First-principles data

With PET-MAD-S 1.6 (machine-learned potential), we obtain for Pd6Sn2Si (P-62m) a formation energy of -0.60 eV per atom.